[r²SCAN on r²SCAN+rVV10 geometries] Ru(0001) (clean surface), intact adsorbed hexafluorobutadiene, coverage 0.99 per nm²: WF after adsorption = 5.63 eV
[HSE06] quartz (silica) (space group P3221), aluminum-on-silicon substitution paired with a carbon-on-silicon substitution, charge +1, spin 1, about C1 symmetry, nucleus: O with 1 Si at 1.68 Å and 1 Al at 1.81 Å, 4.07 Å from the atom with the most spin: local p-channel spin population (PAW-sphere projection) = 0.578 electrons
[HSE06 on r²SCAN geometries] low-density amorphous InGaZnO4 (5.53 g/cm³), O atom (bonded to 3 In and 1 Zn; 3.80 Å from the defect) at an O vacancy holding one H (charge -1; as H on metal; the missing O was bonded to 4 In; nearest metals In at 1.9 Å, In at 2.0 Å, In at 2.5 Å, In at 2.7 Å and Ga at 3.6 Å) (remark: such values missed their lab check; a learned potential made the glass; metals trap two of the electrons, and in HSE06 such forms are almost never as stable as charge +1; includes a lasting rearrangement of the glass): oxygen-17 quadrupolar coupling C_Q = -1.47 MHz
[transition-state theory on ωB97M-V//r²SCAN+rVV10] amorphous HfO2 with 6.7 OH per nm², tetrakis(dimethylamido)hafnium adsorbed on a full inhibitor layer of pivalic acid (bound by tBuCOOH + OH* → C5H9O2* + H2O; 3.3 per nm²), less one molecule per cell,, 1.19 nm² cell (remark: not checked against measurements; one patch of a glass that a learned potential made; with estimated vibrations): Arrhenius activation energy for molecular desorption (250 °C) = 1.07 eV, common logarithm of k_des in s⁻¹ for the molecularly adsorbed species leaving intact at 150 °C = 6.3, common logarithm of k_des in s⁻¹ for the molecularly adsorbed species leaving intact at 250 °C = 8.8, common logarithm of k_des in s⁻¹ for the molecularly adsorbed species leaving intact at 350 °C = 10.4
[r²SCAN+rVV10] otherwise H-passivated Si(111) surface, reaction SiHCl3(g) → SiCl3* + H* (dissociative adsorption) at two neighbouring top atoms (bare Si and bare Si), 1.15 nm² cell (remark: this method missed its lab check on barriers): E_a (relative to the adsorbed state) = 0.21 eV, transition-state energy relative to the separated reactants = -0.12 eV, reverse barrier = 2.46 eV, effective energy barrier (largest climb from any state to any later state on the path) = 0.21 eV